Calculated properties

InAlP2 (P-4m2) with Zn on 6.25% of the In sites (6.8×10²⁰ cm⁻³), ordered alloy, periodic array of neutral dopants, at the undoped r2SCAN lattice, no spin-orbit coupling by DFT (r2SCAN) (remark: the same calculation in HSE06 missed its lab check) => calculated change in the band gap on doping (between the host-like band edges) -0.007 eV